Task: estimate the RPBE result for Ag solute at the (101̄3)[12̄10] STGB in hcp Ru (GB solute coverage = 1.5 atoms nm⁻²) (remark: the same calculation in r2SCAN missed its lab check).
Answer: min. E_seg, E(most stable segregation site) − E(most stable site in bulk Ru) -0.71 eV

Q: What does RPBE give for Cu diffusion along the coincidence interface of Ru(0001) with N-terminated wurtzite AlN(000-1) (surface cell ratio 4:3, misorientation 30°, ε1 = 0.5% and ε2 = 0.5% in AlN) (remark: the same calculation in r2SCAN missed its lab check; an idealized interface)?
A: The ΔE_seg (reference: most stable solute site in bulk Ru, negative = segregation favored) is -0.64 eV.